compound & system & method & remark & log10 of the reactive sticking probability at 300 °C, assuming no blocking by the layer \\
\hline
reaction Ru(cymene)(chd)* → Ru(cyclo[C(C(CH3)2)CHCHC(CH3)CHCH])(chd)* + H* on Ru(0001) precovered with 3.8 NH per nm² & 1.59 nm² cell, chd: 1,3-cyclohexadiene, cymene: p-cymene & harmonic transition-state theory on rev-vdW-DF2 & this method missed its lab check on clean surfaces' barriers; the barrier may be too high, as the path starts above the reactants' lowest state; any barrier to entering the layer is left out; may be too fast, as any rise to the separated fragments isn't counted & -0.1 \\
reaction Ir(MeCp)(chd)* → Ir(chd)* + (MeCp)* on Ir(111) precovered with 5.0 O per nm² & 1.61 nm² cell, chd: 1,3-cyclohexadiene & harmonic transition-state theory on RPBE//rev-vdW-DF2 & the barrier may be too high, as the path starts above the reactants' lowest state; any barrier to entering the layer is left out; DFT didn't follow the whole path; may be too fast, as any rise to the separated fragments isn't counted & -17.2 \\